diamond cubic Si [Fd3̄m], interstitial manganese atom adjacent to gold on a lattice site (Mnᵢ–Au_Si), charge +1, spin 3/2, about C3v symmetry, nucleus: Si with 4 Si at 2.33 to 2.36 Å, 6.01 Å from the atom with the most spin, mean of 3 alike by PBEsol on HSE06 geometries (remark: may be spin-contaminated; sensitive to the k-mesh) → N↑ − N↓ in the atom's Voronoi cell -0.011 electrons
hydroxylated m-ZrO₂(1̄11) slab with 4.5 bridge-bonded OH per nm² of surface, C atom (in C11H19O2; bonded to O and 2 C; one of 2 alike) of reacted 2,2,6,6-tetramethyl-3,5-heptanedione (enol) (split into C11H19O2 (on Zr) and H (on O)), at a coverage of 0.56/nm² by r2SCAN on r2SCAN+rVV10 geometries (remark: other products may be lower; less sure, as electrons probably drifted into a level that the hole pulls down) → Q_Bader of C (final state, incl. core-hole charge) -0.38 e, increase in the adsorbate's Bader electron population with the core hole (an overestimate of the charge transfer) 0.19
amorphous phase of In-Ga-Zn-O with 5:1:6 cation stoichiometry, Zn atom (bonded to 4 O; 3.30 Å from the defect) at an O vacancy (charge 0; the missing O was bonded to 2 In and 1 Ga; nearest metals In at 1.6 Å, Ga at 1.7 Å, In at 2.4 Å, Zn at 3.3 Å and In at 3.6 Å) by HSE06 on r2SCAN geometries (remark: such values missed their lab check; a learned potential made the glass; it may ionize in a larger cell) → ⁶⁷Zn quadrupole coupling C_Q (eQV_zz/h) 31.7 MHz
α-cristobalite SiO2(101) with 4.9 single silanols per nm², band of the torsion of OH bonded to Si (one mode per cell) at the reacting site after the step O-H* + HfCp2Cl2 → O-Hf(C5H5)2Cl* + HCl, 1.6 nm² cell by rev-vdW-DF2 (remark: not checked against measurements; the product may have lower forms; less sure, as it couples to atoms that were held) → IR intensity per cell from the dynamic dipole normal to the surface 0.5 km/mol
A-La₂O₃, oxygen interstitial (Oᵢ), total spin moment of 1 μB in the -1 charge state and 0 μB in the -2 charge state by HISS (remark: one charge is never the lowest (negative U); the carrier changes its orbital on the way; such barriers missed their lab check, and real ones can be far lower) → E_b,n (classical, CC diagram, q = -1 before capture) 0.87 eV, ΔE_b for e⁻ capture (Marcus), initial charge state -1 0.98 eV
IrF adsorbed on silicon-terminated IrSi(011) (lattice axes b < a < c) with a precoverage of 5.1 F per nm², surface cell area 1.57 nm² by rev-vdW-DF2 (remark: the surface itself rearranges) → net Bader charge of the adsorbate -0.85 e, Δφ on adsorption 0.12 eV, highest-frequency harmonic mode of the adsorbate 591 1/cm
vitreous SnO₂, reaction Sn-O + CH3OH → Sn-OCH3 + H-O of one molecule with one Sn-O bond, at the bond with the most stable TS found by rev-vdW-DF2 on r2SCAN+rVV10 geometries (remark: barely checked against measurements; a learned potential made the glass; probably about 0.2 eV too low, to judge by coupled cluster on molecules; the search is unsure in glasses with a metal; the molecule may have easier ways to react; the attacked bond doesn't fully break; includes the molecule's move from another atom, where it may react more easily) → ΔE‡ relative to the molecule's lowest minimum beside the bond 0.45 eV
C [Fd-3m], B on C's site next to Mg on C's site, charge 0, spin 1/2, about Cs symmetry, nucleus: C with 3 C at 1.48 to 1.50 Å and 1 Mg at 1.92 Å, with the most spin by HSE06 hybrid DFT → ¹³C Fermi contact term a 85.3 MHz, b(¹³C) (where A∥ = a + 2b) 57.2 MHz, N↑ − N↓ in the atom's Voronoi cell 0.472 electrons, local s-channel spin population (PAW-sphere projection) 0.022 electrons, atomic p spin population ρ_p (PAW sphere) 0.309 electrons